c-CeO2(111) (fluorite, Fm-3m, free-standing slab, 5 cation layers), before adsorption by r2SCAN+rVV10 (remark: not checked against measurements) -> spacing between cation layers 1 and 2 (counted from the surface, mean of both faces) 3.111 Å, spacing between cation layers 2 and 3 (counted from the surface, mean of both faces) 3.135 Å
slab model of the orthorhombic Pca21 ZrO2 (011) surface (free-standing, 8 cation layers), polar c axis, 2 O replaced with F (2 F per O) on each face of a 38 Å² surface cell by r2SCAN+rVV10 (remark: not checked against measurements; it may have no barrier to the lower form; only metastable) -> spacing between cation layers 1 and 2 (counted from the polarization's positive face) 1.686 Å, spacing between cation layers 2 and 3 (counted from the polarization's positive face) 1.841 Å, spacing between cation layers 3 and 4 (counted from the polarization's positive face) 1.801 Å, spacing between cation layers 4 and 5 (counted from the polarization's positive face) 1.815 Å, spacing between cation layers 5 and 6 (counted from the polarization's positive face) 1.798 Å, spacing between cation layers 6 and 7 (counted from the polarization's positive face) 1.803 Å
slab model of the orthorhombic Pca21 Hf0.5Zr0.5O2 (001) surface (free-standing, 6 cation layers), polar axis c, Hf and Zr in alternate planes, with 2 × (OH⁻ added on the positive face and H⁺ added on the negative face) per 26 Å² cell, faces named by its polarization as cut by r2SCAN+rVV10 (remark: not checked against measurements; the film left that phase as it relaxed, and what it became depends on the search) -> spacing between cation layers 1 and 2 (counted from the polarization's positive face) 2.631 Å, spacing between cation layers 2 and 3 (counted from the polarization's positive face) 2.606 Å, spacing between cation layers 3 and 4 (counted from the polarization's positive face) 2.620 Å, spacing between cation layers 4 and 5 (counted from the polarization's positive face) 2.606 Å, spacing between cation layers 5 and 6 (counted from the polarization's positive face) 2.632 Å
slab model of the orthorhombic Pca21 HfO2 (100) surface (free-standing, 6 cation layers), polar c axis, 2 O adsorbed as peroxide per 25 Å² cell on each surface by r2SCAN+rVV10 (remark: not checked against measurements) -> spacing between cation layers 1 and 2 (counted from the surface, mean of both faces) 2.622 Å, spacing between cation layers 2 and 3 (counted from the surface, mean of both faces) 2.627 Å, spacing between cation layers 3 and 4 (counted from the surface, mean of both faces) 2.621 Å
theta-Al2O3 (001) slab model (space group C2/m, 6 cation layers, no substrate), orientation referred to a 11.8 Å × 2.9 Å × 5.6 Å cell, 2×1 periodic cell, after adsorption of 3 HF per 34 Å² on each face by r2SCAN+rVV10 (remark: not checked against measurements) -> spacing between cation layers 1 and 2 (counted from the surface, mean of both faces) 2.608 Å, spacing between cation layers 2 and 3 (counted from the surface, mean of both faces) 2.840 Å, spacing between cation layers 3 and 4 (counted from the surface, mean of both faces) 2.605 Å
10-cation-layer rutile (P42/mnm) TiO2(001) slab in vacuum, lateral cell dimensions optimized, as-cut areas used, no adsorbates by r2SCAN+rVV10 (remark: not checked against measurements) -> spacing between cation layers 1 and 2 (counted from the surface, mean of both faces) 0.817 Å, spacing between cation layers 2 and 3 (counted from the surface, mean of both faces) 2.062 Å, spacing between cation layers 3 and 4 (counted from the surface, mean of both faces) 1.059 Å, spacing between cation layers 4 and 5 (counted from the surface, mean of both faces) 1.884 Å, spacing between cation layers 5 and 6 (counted from the surface, mean of both faces) 1.121 Å
7-cation-layer rutile (P42/mnm) SnO2(101) slab in vacuum, before adsorption by r2SCAN+rVV10 (remark: not checked against measurements) -> spacing between cation layers 1 and 2 (counted from the surface, mean of both faces) 2.609 Å, spacing between cation layers 2 and 3 (counted from the surface, mean of both faces) 2.667 Å, spacing between cation layers 3 and 4 (counted from the surface, mean of both faces) 2.652 Å
(10-10) slab in vacuum with 6 cation layers cleaved from bulk wurtzite AlN (space group P6_3mc), lateral cell dimensions optimized, as-cut areas used, no adsorbates by r2SCAN+rVV10 (remark: not checked against measurements) -> spacing between cation layers 1 and 2 (counted from the surface, mean of both faces) 2.602 Å, spacing between cation layers 2 and 3 (counted from the surface, mean of both faces) 2.665 Å, spacing between cation layers 3 and 4 (counted from the surface, mean of both faces) 2.673 Å
2-cation-layer rutile (P42/mnm) GeO2(101) slab in vacuum, before adsorption by r2SCAN+rVV10 (remark: not checked against measurements; the film left that phase as it relaxed, and what it became depends on the search) -> spacing between cation layers 1 and 2 (counted from the surface, mean of both faces) 2.147 Å
(0001) slab in vacuum with 3 cation layers cleaved from bulk wurtzite GaN (space group P6_3mc), 2×2 in-plane cell, positive termination decorated with F⁻ and negative termination with H⁺, 3 of each per 35 Å² by r2SCAN+rVV10 (remark: not checked against measurements) -> spacing between cation layers 1 and 2 (counted from the polarization's positive face) 2.591 Å, spacing between cation layers 2 and 3 (counted from the polarization's positive face) 2.599 Å